Simulation summary

compound	system	theory	smallest-magnitude principal value of the ¹³C hyperfine tensor [MHz]	intermediate-magnitude principal value of the ¹³C hyperfine tensor [MHz]	¹³C hyperfine tensor eigenvalue with the largest absolute value [MHz]	core-polarization contribution to the ¹³C isotropic hyperfine coupling constant [MHz]
zincblende carborundum	antisite C on the Si sublattice neighboring antisite C on the Si sublattice (CSi–CSi), 3C polytype, charge +1, spin 1/2, about Cs symmetry, nucleus: C with 1 C at 1.67 Å and 3 Si at 1.92 to 1.93 Å, 2.53 Å from the atom with the most spin	HSE06 hybrid DFT	40.9	41.0	57.6	-4.88